{"formula": "AgYCsTe3(152) surface", "sg": "Cmcm, No. 63", "xc": "r2SCAN+rVV10", "surface energy [J/m²]": 0.40}